Q: What does ωB97M-V/SMD//B3LYP-D4 with no outer waters give for the aqueous equilibrium [Zr(OH)4(H2O)2] + C7H6O3 ⇌ [Zr(C7H5O3)(OH)3(H2O)2] + H2O (ligand, in any protonation state: salicylate) (remark: not checked against measurements, and ωB97M-V/SMD's mean absolute error on binding constants is 9.3 log units)?
A: The log_10 K (25 °C) is 6.2 and the standard Gibbs free energy of reaction at 25 °C is -35.2 kJ mol⁻¹.

Task: estimate the ωB97M-V/C-PCM//B3LYP-D4 with no outer waters result for the complexation reaction [Zr(OH)4(H2O)2] + C6H6O ⇌ [Zr(C6H5O)(OH)3(H2O)2] + H2O in aqueous medium (ligand, in any protonation state: phenolate) (remark: not checked against measurements, and ωB97M-V/SMD's mean absolute error on binding constants is 9.3 log units).
Answer: log_10 K (25 °C) 1.5

Q: What does ωB97M-V/SMD//B3LYP-D4 with 12 explicit outer waters give for [Hf(OH)6]²⁻(aq) + C4H6O5(aq) ⇌ [Hf(C4H3O5)(OH)3]²⁻(aq) + 3 H2O (ligand, in any protonation state: L-malate) (remark: not checked against measurements, and ωB97M-V/SMD's mean absolute error on binding constants is 2.5 log units; a structure keeps a stray imaginary mode)?
A: The log_10 K (25 °C) is 13.8 and the standard Gibbs free energy of reaction at 25 °C is -78.7 kJ mol⁻¹.

Task: estimate the r²SCAN-D4/SMD//B3LYP-D4 with 12 explicit outer waters result for the aqueous equilibrium [AsO2(H3SiO4)(OH)]⁻ + H4SiO4 ⇌ [AsO2(H3SiO4)2]⁻ + H2O (ligand, in any protonation state: silicate) (remark: not checked against measurements, and ωB97M-V/SMD's mean absolute error on binding constants is 2.5 log units).
Answer: log_10 K (25 °C) -4.8